DFT results

Crystal & System & Method & Remark & Result \\
\hline
Y + Bi system (two neutral atoms in free space) & lowest electronic state found, classical scattering by the repulsive part of the potential, by centre-of-mass energy & scalar-relativistic ωB97M-V & not checked against measurements & transport cross-section σtr at E = 100 eV 5.98 Å²; transport cross-section σtr at E = 300 eV 3.73 Å²; transport cross-section σtr at E = 1000 eV 2.09 Å²; transport cross-section σtr at E = 3000 eV 1.14 Å² \\
an isolated pair of neutral F and Ca atoms & lowest electronic state found, classical scattering by the repulsive part of the potential, by centre-of-mass energy & scalar-relativistic PBE0 & not checked against measurements & transport cross-section σtr at E = 100 eV 2.21 Å²; transport cross-section σtr at E = 300 eV 1.28 Å²; transport cross-section σtr at E = 1000 eV 0.606 Å²; transport cross-section σtr at E = 3000 eV 0.243 Å² \\
He + Ba system (two neutral atoms in free space) & lowest electronic state found, classical scattering by the repulsive part of the potential, by centre-of-mass energy & scalar-relativistic MP2 & not checked against measurements & transport cross-section σtr at E = 100 eV 2.06 Å²; transport cross-section σtr at E = 300 eV 1.01 Å²; transport cross-section σtr at E = 1000 eV 0.395 Å²; transport cross-section σtr at E = 3000 eV 0.148 Å² \\
Sc + Os system (two neutral atoms in free space) & lowest electronic state found, classical scattering by the repulsive part of the potential, by centre-of-mass energy & scalar-relativistic ωB97M-V & not checked against measurements & transport cross-section σtr at E = 100 eV 3.97 Å²; transport cross-section σtr at E = 300 eV 2.61 Å²; transport cross-section σtr at E = 1000 eV 1.50 Å²; transport cross-section σtr at E = 3000 eV 0.799 Å² \\
Sc + Ti system (two neutral atoms in free space) & lowest electronic state found, classical scattering by the repulsive part of the potential, by centre-of-mass energy & scalar-relativistic LDA & not checked against measurements & transport cross-section σtr at E = 100 eV 3.13 Å²; transport cross-section σtr at E = 300 eV 1.86 Å²; transport cross-section σtr at E = 1000 eV 0.962 Å²; transport cross-section σtr at E = 3000 eV 0.450 Å² \\
Al + Ge system (two neutral atoms in free space) & lowest electronic state found, classical scattering by the repulsive part of the potential, by centre-of-mass energy & scalar-relativistic PBE0 & not checked against measurements & transport cross-section σtr at E = 100 eV 3.10 Å²; transport cross-section σtr at E = 300 eV 1.80 Å²; transport cross-section σtr at E = 1000 eV 0.904 Å²; transport cross-section σtr at E = 3000 eV 0.416 Å² \\
Mg + Pb system (two neutral atoms in free space) & lowest electronic state found, classical scattering by the repulsive part of the potential, by centre-of-mass energy & scalar-relativistic ωB97M-V & not checked against measurements & transport cross-section σtr at E = 100 eV 4.14 Å²; transport cross-section σtr at E = 300 eV 2.51 Å²; transport cross-section σtr at E = 1000 eV 1.28 Å²; transport cross-section σtr at E = 3000 eV 0.637 Å² \\
Cl + As system (two neutral atoms in free space) & lowest electronic state found, classical scattering by the repulsive part of the potential, by centre-of-mass energy & scalar-relativistic r2SCAN & not checked against measurements & transport cross-section σtr at E = 100 eV 3.67 Å²; transport cross-section σtr at E = 300 eV 2.12 Å²; transport cross-section σtr at E = 1000 eV 1.06 Å²; transport cross-section σtr at E = 3000 eV 0.507 Å² \\
Sn + Os system (two neutral atoms in free space) & lowest electronic state found, classical scattering by the repulsive part of the potential, by centre-of-mass energy & scalar-relativistic CCSD(T) & not checked against measurements & transport cross-section σtr at E = 100 eV 5.61 Å² \\
Mo + Ru system (two neutral atoms in free space) & lowest electronic state found, classical scattering by the repulsive part of the potential, by centre-of-mass energy & scalar-relativistic r2SCAN & not checked against measurements & transport cross-section σtr at E = 100 eV 4.39 Å²; transport cross-section σtr at E = 300 eV 2.97 Å²; transport cross-section σtr at E = 1000 eV 1.76 Å²; transport cross-section σtr at E = 3000 eV 0.942 Å² \\
an isolated pair of neutral Mg and S atoms & lowest electronic state found, classical scattering by the repulsive part of the potential, by centre-of-mass energy & scalar-relativistic ωB97M-V & not checked against measurements & transport cross-section σtr at E = 100 eV 2.68 Å²; transport cross-section σtr at E = 300 eV 1.43 Å²; transport cross-section σtr at E = 1000 eV 0.664 Å²; transport cross-section σtr at E = 3000 eV 0.263 Å² \\
Na + As system (two neutral atoms in free space) & lowest electronic state found, classical scattering by the repulsive part of the potential, by centre-of-mass energy & scalar-relativistic LDA & not checked against measurements & transport cross-section σtr at E = 100 eV 2.87 Å²; transport cross-section σtr at E = 300 eV 1.71 Å²; transport cross-section σtr at E = 1000 eV 0.833 Å²; transport cross-section σtr at E = 3000 eV 0.379 Å² \\